Simulation summary

r²SCAN+rVV10 run on a free-standing (001) film of 6 cation layers cut from tetragonal (P42/nmc) Hf0.5Zr0.5O2, indexed on a 3.6 × 3.6 × 5.2 Å cell, Hf and Zr in alternate planes, with 1 × (O replaced by 2 F) on each face per 26 Å² cell (remark: not checked against measurements; the film left that phase as it relaxed, and what it became depends on the search) finished: average bond length of 2-fold coordinated surface F = 2.11 Å, mean QTAIM charge of surface F with 2 nearest-neighbour cations = -0.75 e, average bond length of 2-fold coordinated surface O = 1.94 Å, mean QTAIM charge of surface O with 2 nearest-neighbour cations = -1.17 e, average bond length of 3-fold coordinated surface O = 2.09 Å, mean QTAIM charge of surface O with 3 nearest-neighbour cations = -1.32 e
r²SCAN+rVV10 run on slab model of the orthorhombic Pca21 ZrO2 (010) surface (free-standing, 4 cation layers), polar axis c, with 2 × (O replaced by 2 F) on each face per 27 Å² cell (remark: not checked against measurements; it may have no barrier to the lower form; only metastable) finished: average metal–fluorine bond distance for F bonded to 2 cations on the side with the lower vacuum level = 2.14 Å, average QTAIM atomic charge of F coordinated to 2 cations at the surface with the lower vacuum level = -0.75 e, average metal–oxygen bond distance for O bonded to 4 cations on the side with the lower vacuum level = 2.21 Å, average QTAIM atomic charge of O coordinated to 4 cations at the surface with the lower vacuum level = -1.33 e
r²SCAN+rVV10 run on slab model of the orthorhombic Pca21 HfO2 (101) surface (free-standing, 8 cation layers), polar axis c, with 1 × (F⁻ added on the positive face and O replaced by F on the negative face) per 36 Å² cell (remark: not checked against measurements) finished: average bond length d_avg of F coordinated to 2 metal atoms at the surface with positive polarization charge = 2.22 Å, average Bader charge on F atoms bonded to 2 cations at the positively polarized surface = -0.77 e, average bond length d_avg of O coordinated to 2 metal atoms at the surface with positive polarization charge = 2.02 Å, average Bader charge on O atoms bonded to 2 cations at the positively polarized surface = -1.27 e, average bond length d_avg of O coordinated to 3 metal atoms at the surface with positive polarization charge = 2.15 Å, average Bader charge on O atoms bonded to 3 cations at the positively polarized surface = -1.31 e